crystal  space group  system  functional  result
GaAlN2  Pna21  temperature: 300, mass of: Al, mass: 65.4  Boltzmann equation in PET-MAD, on a structure that the potential relaxed and DFT didn't, with Al's mass set to 65.4  orientationally averaged κph at room temperature from the BTE with a machine-learned force field and an artificial mass for one element 176.48 W m-1 K-1; κL along the highest-κL direction with one element's mass modified (BTE, MLIP, 300 K) 180.49 W m-1 K-1; phonon thermal conductivity κph in the lowest-κ direction at room temperature, from the Boltzmann equation with an ML potential and a modified mass for one element 171.68 W m-1 K-1; lattice thermal conductivity anisotropy ratio κ_max/κ_min at room temperature (BTE, machine-learned potential, one element's mass changed) 1.05; MLIP-BTE mean phonon thermal conductivity κph at room temperature with no isotopic disorder and the atomic mass of one element replaced 196.03 W m-1 K-1; average phonon linewidth-to-frequency ratio at room temperature from the Boltzmann transport equation using a machine-learned potential with the mass of one element altered 0.25 %
ScHf  P4/nmm  -  r²SCAN+D4  V/N 23 Å3/atom